Simulation summary

Calculations on the (110) WIr surface [P4/mmm] (film thickness 9.7 Å) with LDA yield a vacuum work function of 5.1 eV.

Calculations on a neutral V vacancy (site 2 of 2) in V2TaNbO8 [Cmm2] (24-atom cell, from the pure elements) with r2SCAN yield a formation energy of 5.1 eV.

Calculations on a Sr-for-K substitution (next to 4 K, 3 Mg and 4 Sn) in K4MgCdSn2 [P-6m2] (substitution level 1/16) with HSE06 (remark: doubtful) yield an energy of substitution of -0.2 eV.

With optB86b-vdW, we obtain for a neutral As vacancy defect (next to 5 Sc and 1 Ti) in Sc4TiAs5 [I4/m] (calculated in a cell of 40 atoms) a density of electronic states g(E) within roughly 0.4 eV on either side of the Fermi level of 0.410 states/eV per atom.

With HSE06, we obtain for SC16 gallium arsenide a computed E_LUMO − E_HOMO of 0.104 eV.

Calculations on the (10-10) surface of CoNiW2P4 [P-3m1] (8.6 Å film) with HSE06 yield a density of electronic states g(E) within roughly 0.2 eV on either side of the Fermi level of 0.331 states/eV per atom.

With r2SCAN, we obtain for the neutral N interstitial in IrRh2Al8 [P1] (vs. pure elements, 33 atoms/cell) a formation energy of -0.1 eV.

Calculations on a Cd-for-Zn substitution (site 1 of 3) in Mg2Zn5O7 [C2/m] (substitution level 1/15) with PBEsol yield an energy of substitution of 1.1 eV.

With r2SCAN, we obtain for a neutral Rb vacancy defect (4-fold site) in Rb3PtO4 [I4/mmm] (calculated in a cell of 32 atoms) an average outward breathing displacement of the defect's nearest neighbours of 0.023 Å and a largest atomic shift in the host crystal of 0.153 Å.

With HSE06, we obtain for the (010) Sr2Au3Ag surface [Cm] (film thickness 7.1 Å) a vacuum work function of 3.4 eV.

With HSEsol, we obtain for a Se-for-N substitution in Mg3AuN [Pm-3m] (substitution level 1/8) a density of electronic states g(E) within roughly 0.4 eV on either side of the Fermi level of 0.268 states/eV per atom.

Calculations on the (100) Mo2Rh2Pt5 surface [C2/m] (film thickness 8.2 Å) with r2SCAN yield a vacuum work function of 5.0 eV.

Calculations on neutral Zr on the Ti site (site 2 of 2) in HfZrTiN3 [P2/m] (calculated in a cell of 24 atoms) with LDA yield a density of electronic states g(E) within roughly 0.4 eV on either side of the Fermi level of 0.335 states/eV per atom.

With GFN1-xTB (tight binding), we obtain for SnGeSi4N8 [Pm] a bulk elastic modulus of 140 GPa.

With optPBE-vdW, we obtain for In substituting for Ga in Sc4RhPd2Ga [R-3m] (1 in 4) a density of electronic states g(E) within roughly 0.4 eV on either side of the Fermi level of 0.657 states/eV per atom.

Calculations on Sr2ScBiO6 [R-3] with M06-SX yield a computed largest Eg near the Fermi energy of 4.444 eV and a computed E_LUMO − E_HOMO of 4.444 eV.

With SevenNet-l3i5 (machine-learned potential), we obtain for ilmenite-type zinc metatitanate [R-3] a V/N of 11 A^3/atom.

Calculations on the (010) Zr3Co2Ga4 surface [C2/m] (film thickness 8.1 Å) with LDA yield a density of electronic states g(E) within roughly 0.2 eV on either side of the Fermi level of 0.792 states/eV per atom.

Calculations on a neutral Te vacancy in Ti3Te2 [I4/mmm] (45-atom cell, Ti-rich) with r2SCAN+rVV10 yield a formation energy of 1.2 eV.

Calculations on neutral Ge on the Hf site in Hf2SnGeO8 [P2/m] (calculated in a cell of 24 atoms) with HSE06 yield a computed largest Eg near the Fermi energy of 3.366 eV and a computed E_LUMO − E_HOMO of 3.366 eV.

Calculations on WCr4 [I4/m] with OFR2 yield a density of electronic states g(E) within roughly 0.2 eV on either side of the Fermi level of 0.669 states/eV per atom.

With HSE06, we obtain for a (001) film of Pb2RuBiO6 (~8 Å thick, indexed on the ordered crystal's axes, outermost Pb replaced by Ba) a computed energy gap of 1.7 eV.

Calculations on the (110) CrRh2Te4 surface [C2/m] (film thickness 3.8 Å) with PBEsol yield a surface energy of 0.7 J/m^2.

With r2SCAN+SOC, we obtain for the (110) surface of Ta2Pd3 [I4/mmm] (7.9 Å film) a density of electronic states g(E) within roughly 0.2 eV on either side of the Fermi level of 0.888 states/eV per atom.

Calculations on B substituting for N (next to 2 Hf and 4 Y) in Y4HfN5 [I4/m] (1 in 15) with r2SCAN+rVV10 yield an energy of substitution of 4.2 eV.

With r2SCAN+rVV10, we obtain for a Mn-for-Ge substitution in phenacite-type germanium nitride (substitution level 1/18) a M_tot per cell of 3 μB and a largest single-site spin moment (m_max) of 2.493 μB.

Calculations on RbPt2S3 [R-3m] with r2SCAN yield an enthalpy of formation of -0.8 eV/atom.

Calculations on the (001) surface of Ca2MnN3 [P-1] (17.3 Å film) with PET-OMat-S (machine-learned potential) yield a surface energy of 1.0 J/m^2.

With r2SCAN, we obtain for CdIn2SnAs4 [I-42m] a bulk elastic modulus of 56 GPa.

With HSE12s, we obtain for a neutral Mo vacancy defect in ScMo2Al4 [I4/mmm] (calculated in a cell of 28 atoms) a density of electronic states g(E) within roughly 0.4 eV on either side of the Fermi level of 0.333 states/eV per atom.

With HSE06, we obtain for a Ga-for-Zn substitution (next to 1 Se and 3 Te) in ordered ZnSe0.5Te0.5 [P3m1] (substitution level 1/18) (remark: doubtful: it includes the strain energy of another functional's geometry) an energy of substitution of 1.6 eV.

With PBEsol+SOC, we obtain for the (110) Sc5CoAg4 surface [P4/mmm] (film thickness 4.6 Å) (remark: doubtful) a net spin moment of 0.0 μB/atom.